DFT results

(1-ethyl-1,4-cyclohexadiene)(ethylbenzene)ruthenium adsorbed on a full inhibitor layer of trimethoxy(propyl)silane (bound by Si(nPr)(OMe)3 → SiC5H13O2* + CH3O*; 1.7 per nm²), less one molecule per cell, on bare TiN(100) (1.78 nm² cell) was studied in r²SCAN+rVV10, where its shortest distance from the molecule's H to the surface's Ti equals 2.50 Å, its z(Ru, precursor) − z(top heavy atom, undisturbed layer) equals 0.6 Å and its q_Bader of the adsorbed molecule equals -0.05 e. Tetrakis(dimethylamido)hafnium adsorbed on a full inhibitor layer of 3-hexyne (bound by hexyne + H* → C6H11*; 2.7 per nm²) on amorphous TiO2 surface bearing 4.1 OH groups per nm² (1.46 nm² cell) was studied in r²SCAN+rVV10 (remark: one patch of a glass that a learned potential made), where its shortest distance from the molecule's H to the surface's Ti equals 3.03 Å, its z(Hf, precursor) − z(top heavy atom, undisturbed layer) equals 1.1 Å and its q_Bader of the adsorbed molecule equals 0.03 e.